Simulation summary

HfO₂(-111) (monoclinic, fluorinated, F coverage 18.3 nm⁻²), surface Hf atom (bonded to 3 O and 4 F, and to F of the adsorbate; 2.2 Å below the adsorbate-free surface's top heavy atom) beside intact adsorbed MoF6, coverage 0.76 per nm² by HSE06 ΔSCF on r2SCAN+rVV10 geometries (remark: its lab check passed, but had no case like this; the surface is metastable, as it has a lower form; its calibration, in a metal, may not carry over; a bond of the surface opens; less sure for a transition metal in a compound) -> EB(Hf 4f7/2) (adsorbate-free surface E_vac = 0, calibrated to one experimental line) 25.03 eV